Compound; Symmetry; System; Method; Result; expt.
BaPt₂Si₂ (barium platinum silicide); I4/mmm; -; DFT-r2SCAN; computed band-gap energy 0.00 eV; -
AlCrO₃ (aluminum chromium oxide); R-3; (10-17) surface plane; r2SCAN+U; surface energy 2.12 J/m2; -
HfSiO₄; I4₁/amd; -; PBE0; "computed lowest direct bandgap 8.39 eV; computed E_g (with SOC) 8.01 eV; volumetric mass density 6.94 g/cm³; formation energy with respect to competing phases -24 meV per atom"; "density = 6.97 g/cm³ (hafnon, calculated from X-ray cell, synthetic); HfSiO4 (amorphous): band gap = 6.0 eV"
Sr₁₅Ti₆Tc₄O₃₅ (strontium titanium technetium oxide); Immm; -; DFT-r2SCAN; heat of formation -3.06 eV atom⁻¹; -
AlVO₄ (aluminum vanadium oxide); P3₁21; -; r2SCAN+rVV10; "volumetric mass density 2.69 g/cm³; formation energy with respect to competing phases 56 meV per atom; cohesive energy per atom 6.18 eV atom⁻¹"; -
Sr3PtN2S2; P4/mmm; -; DFT-r2SCAN; "largest site-resolved magnetic moment 0.31 μB; net magnetization 0.00 T; energy change from FM to the most stable non-FM ordering -40 meV per magnetic atom"; -
Mn2Au3Si; P21/m; -; DFT-r2SCAN; "largest site-resolved magnetic moment 4.24 μB; net magnetization 0.00 T; abs(P(E_F)) 5 %; energy change from FM to the most stable non-FM ordering -88 meV per magnetic atom"; -
Mn₃CrO₆ (manganese chromium oxide); Ia-3; -; r2SCAN+U; "volumetric mass density 4.97 g/cm³; formation energy with respect to competing phases -22 meV per atom"; -
Ag₃Ga₂P₃ (silver gallium phosphide); P1; -; r2SCAN+rVV10; heat of formation -0.20 eV atom⁻¹; -
Cu2Zn3S4; P21; -; r2SCAN+rVV10; "volumetric mass density 4.67 g/cm³; formation energy with respect to competing phases 31 meV per atom; cohesive energy per atom 3.54 eV atom⁻¹"; -
LiNiB₆ (lithium nickel boride); Cmce; nonmagnetic calculation; DFT-r2SCAN; "volumetric mass density 3.37 g/cm³; cohesive energy per atom 5.40 eV atom⁻¹"; -
Hf2Ga2N; P63/mmc; -; DFT-r2SCAN; heat of formation -0.72 eV atom⁻¹; -
YMo₂N₅ (yttrium molybdenum nitride); Pmmn; -; DFT-r2SCAN; DOS at E_F 0.008 per eV per atom; -
TlAgHg₂Si₂O₂F₁₂; P1; -; DFT-r2SCAN; heat of formation -2.33 eV atom⁻¹; -
LiCuMg6O8; Fm-3m; -; DFT-HSE06; volume 9.1 Å³ per atom; -
CaMoO3; Pnma; -; r2SCAN+U; heat of formation -2.63 eV atom⁻¹; formation enthalpy = -296 kcal/mol, or -2.57 eV/atom (298 K)